Computed values

| Formula | Space group | Method | Formation energy per atom [eV per atom] |
|---|---|---|---|
| W₃Te₂Se₂S₂ | P3m1 | r2SCAN+rVV10 | -0.5 |